First-principles data

WAg₁₂ (Im3̄, cubic) was studied in TM, where its atomic volume equals 17.4 Å³ per atom.